DFT results

Within DFT-PBEsol, CrCu4 [I4/m, #87] (cell parameters taken from CrIr4) is found to have a mean distance to the closest neighbouring atom of 2.646 Å and an average Cu-site bond length (12 nearest neighbors) of 2.674 Å. LiLuPtGe [F-43m, #216] was studied in DFT-r2SCAN, where its lowest zone-centre optic mode frequency (negative when imaginary) equals 125.0 cm-1.